Simulation summary

## Al2BaO4 in P6_322
r²SCAN+U ΔSCF results
Stokes shift of Eu²⁺: 0.60 eV